Calculated properties

Within PBE, RuNiAl2 (P4/mmm) is found to have a density of electronic states g(E) within roughly 0.4 eV on either side of the Fermi level of 0.367 states/eV per atom. A vanadium substitutional on Ta in TaWO4 (P-6m2, #187) (1 out of 4) was studied in r2SCAN, where its density of electronic states g(E) within roughly 0.4 eV on either side of the Fermi level equals 0.091 states/eV per atom, its spin polarization near EF equals 7.42 %, its net spin magnetic moment per cell equals 2.15 μB and its largest atomic spin magnetic moment equals 1.244 μB.